Computed values

When an iron atom occupying a cobalt lattice site in CuCoO3 (R-3) (1 in 8) is calculated with HISS (remark: doubtful: the cells may be in different spin or electronic states, so their differences needn't come from the stated change), the total spin moment ms of the cell is 17 Bohr magnetons.

We ran vdW-DF on the (11-20) NiF3 surface (R-3) (4.8 Å film) and found that its magnetization M is 0.25 μB/atom.

When Ag5Te2S (C2/c) is calculated with PBEsol, the ΔHf is 0.03 eV/atom.

We ran HISS on a titanium atom occupying a niobium lattice site (site 2 of 2) in MnNb3Se6 (P6_322) (1 in 12) and found that its total spin moment ms of the cell is 16.02 Bohr magnetons and its max. atomic spin moment ms is 4.392 Bohr magnetons.